[PBEsol on HSE06 geometries] zinc-blende GaAs (F-43m), Pt on Ga's site, charge +1, spin 1, about Cs symmetry, nucleus: As with 4 Ga at 2.45 to 2.46 Å, 6.2 Å from the atom with the most spin, mean of 2 alike, the higher in isotropic coupling's size of 2 such (remark: the ground state is unsure; sensitive to the k-mesh; the isotropic part lacks core polarization; in a test radical the isotropic part was over 25% off the all-electron value): ⁷⁵As isotropic hyperfine coupling constant a_iso = 26.2 MHz, ⁷⁵As anisotropic HFCC (A∥ − A_iso)/2 = 4.52 MHz